r²SCAN+rVV10 gives a polar o-phase (Pca21) Hf0.5Zr0.5O2 (011) film with 5 layers of metal ions and vacuum on both sides (polar axis along c, alternating Hf and Zr planes, clean surfaces) (remark: not checked against measurements; includes the effect of the field from its faces' net charge; it may have no barrier to the lower form; only metastable) an excess stress per face along the cell's 5.25 Å edge (positive if tensile) of -0.46 N/m, an excess stress per face perpendicular to the cell's 5.25 Å edge (positive if tensile) of 3.40 N/m and a magnitude of the shear excess stress per face along the cell's 5.25 Å edge of 1.53 N/m.